Simulation summary

With rev-vdW-DF2, we obtain for H abstraction from HCOOH* forming COOH* and H* on Ir(111) functionalized with 3.1 acac per nm² (1.61 nm² cell, acac: acetylacetonate) (remark: the layer has a lower arrangement that the search missed; counts from the reactant's rearranged layer; the top may be too high, as its layer is in a higher form than the reactant's; the search may have missed a lower arrangement of the layer) a transition-state C–H bond length for the bond being broken of 1.32 Å, a ν_imag of the transition state (magnitude, slab frozen) of 817 1/cm, a net Bader charge of the adsorbate at the transition state of -0.48 e and a zero-point energy correction to the forward activation energy of -0.16 eV.
With rev-vdW-DF2, we obtain for the reaction Ni(iPr-dad)2* → Ni(CH3CH(CH3)NCHCHNC(CH3)CH3)(iPr-dad)* + H* on Al/Ni-terminated NiAl(110) precovered with 1.8 CH3CH(CH2)CH3 per nm² (1.64 nm² cell, iPr-dad: 1,4-diisopropyl-1,4-diazabutadiene) a transition-state C–H bond length for the bond being broken of 1.95 Å, a ν_imag of the transition state (magnitude, slab frozen) of 231 1/cm, a net Bader charge of the adsorbate at the transition state of 0.01 e and a zero-point energy correction to the forward activation energy of -0.18 eV.
Calculations on CH3CHCH2(ads) → CH3CHCH(ads) + H(ads) on RuAl(110) with mixed Al/Ru termination with rev-vdW-DF2 yield a transition-state C–H bond length for the bond being broken of 1.57 Å, a ν_imag of the transition state (magnitude, slab frozen) of 771 1/cm, a net Bader charge of the adsorbate at the transition state of -0.58 e and a zero-point energy correction to the forward activation energy of -0.13 eV.
With rev-vdW-DF2, we obtain for CH3CH2I* → CH3CHI* + H* on Mo(110) precovered with 10.7 F/nm² (slab cell with a surface area of 1.12 nm²) (remark: the layer has a lower arrangement that the search missed; the layer rearranges into a higher form than its reference, and a lower one may exist) a transition-state C–H bond length for the bond being broken of 1.47 Å, a ν_imag of the transition state (magnitude, slab frozen) of 716 1/cm, a net Bader charge of the adsorbate at the transition state of -0.14 e and a zero-point energy correction to the forward activation energy of -0.15 eV.
With rev-vdW-DF2, we obtain for the dissociation of adsorbed CH3CH2CH2CH2 into adsorbed CH3CH2CH2CH and H on Rh(100) a transition-state C–H bond length for the bond being broken of 1.61 Å, a ν_imag of the transition state (magnitude, slab frozen) of 762 1/cm, a net Bader charge of the adsorbate at the transition state of -0.13 e and a zero-point energy correction to the forward activation energy of -0.10 eV.
With rev-vdW-DF2, we obtain for the Cu(hfac)(cod)* → Cu(cyclo[CH2CH2CHCHCH2CHCHCH])(hfac)* + H* step on the aluminum-terminated θ-CuAl2(001) surface precovered with 3.8 CH3 per nm² (1.83 nm² cell, cod: 1,5-cyclooctadiene, hfac: hexafluoroacetylacetonate) (remark: the surface itself rearranges; the search may have missed a lower arrangement of the layer) a transition-state C–H bond length for the bond being broken of 1.83 Å, a ν_imag of the transition state (magnitude, slab frozen) of 527 1/cm, a net Bader charge of the adsorbate at the transition state of -3.15 e and a zero-point energy correction to the forward activation energy of -0.22 eV.
With rev-vdW-DF2, we obtain for the reaction Ru(C6H6)(tmm)* → Ru(CH2C(CH)CH2)(C6H6)* + H* on Ru(0001) precovered with 10.1 O per nm² (1.59 nm² cell, tmm: trimethylenemethane) a transition-state C–H bond length for the bond being broken of 1.61 Å, a ν_imag of the transition state (magnitude, slab frozen) of 886 1/cm, a net Bader charge of the adsorbate at the transition state of 0.28 e and a zero-point energy correction to the forward activation energy of -0.17 eV.
With rev-vdW-DF2, we obtain for CH3N(ads) → CH2N(ads) + H(ads) on CoSi2(110) with mixed Co/Si termination a transition-state C–H bond length for the bond being broken of 1.68 Å, a ν_imag of the transition state (magnitude, slab frozen) of 834 1/cm, a net Bader charge of the adsorbate at the transition state of -1.48 e and a zero-point energy correction to the forward activation energy of -0.17 eV.